## ordered Hg$_{0.5}$Zn$_{0.5}$S [P3m1], point defect $\mathrm{Ag_{Hg}}$ (site 3 of 3), 1/9 substitution
PBEsol results
calculated gap between filled and empty levels: 0.000 eV
calculated widest gap near the Fermi level: 0.209 eV

## L21 Ni$_{2}$MnSn(1 1 0), film thickness 6.4 Å
PBE results
net magnetic moment: 1.12 μB per atom

## MnP-type platinum monosilicide(0 1 0), film thickness 7.2 Å
PBEsol results
work function: 4.94 eV
experiment: PtSi (Pnma): work function = 4.97 eV

## delafossite PdCoO$_{2}$(11$\bar{2}$0) [R$\bar{3}$m], film thickness 4.3 Å
PBEsol results
density of states within about 0.2 eV of the Fermi level: 0.934 states/eV per atom

## Ga$_{2}$AlP$_{3}$ [P3m1]
LDA results
remark: doubtful: it includes the strain energy of another functional's geometry
formation energy: -0.45 eV per atom

## TaWO$_{4}$(0 1 0) [Cmmm], film thickness 3.5 Å
r²SCAN results
work function: 5.17 eV

## TiRuNiAl [P4mm], Sc substituting for Ti, 25% Sc
RPBE results
density of states within about 0.4 eV of the Fermi level: 0.390 states/eV per atom

## ordered W$_{0.5}$Mo$_{0.5}$Se$_{1.5}$Te$_{0.5}$ [P2/m], freestanding sheet, 1L
PBE+D3(BJ) results
calculated smallest direct gap: 1.506 eV

## InGa$_{5}$As$_{6}$(0 1 0) [Cm], film thickness 6.2 Å
PET-MAD-S 1.6+D3(BJ) (machine-learned potential) results
surface energy: 0.84 J/m²

## RbGaSeTe [Fmmm]
HSE06@PBE results
calculated band gap: 1.85 eV

## ordered Mg$_{0.5}$Cd$_{0.5}$Cu$_{2}$ [I$\bar{4}$m2]
r²SCAN results
density of states within about 0.4 eV of the Fermi level: 0.368 states/eV per atom
energy of mixing from MgCu2 and CdCu2 in the Fd-3m structure: -18.51 meV/atom

## TiNbO$_{4}$ [P$\bar{4}$2$_{1}$m]
r²SCAN results
remark: doubtful
density of states within about 0.4 eV of the Fermi level: 0.408 states/eV per atom
spin polarisation near the Fermi level: 70.75 %

## ditantalum silicide (Ta$_{2}$Si) [Ibam], point defect $\mathrm{Nb_{Ta}}$, doped with 6.25% niobium and biaxially strained by -1% in the (100) plane
LDA results
lattice constant a: 6.032 Å
lattice constant b: 6.155 Å
lattice constant c: 4.959 Å
mean distance from the doped site to its 15 nearest neighbours: 2.975 Å
change in volume per atom: 0.025 %

## Cd$_{2}$PI(11$\bar{2}$0) [P3m1], film thickness 8.7 Å
HSE06@PBE results
ionization potential: 5.73 eV

## RuCo3Al4 [P4/mmm], neutral Co-on-Al antisite (8-fold site), 32-atom cell, from the pure elements
PET-OMat-S (machine-learned potential) results
formation energy: 1.79 eV

## AuCd, slab cut parallel to the (11$\bar{2}$0) plane, thickness ~8 Å, Li replacing the outermost Cd atoms
PBEsol results
calculated band gap: 0.00 eV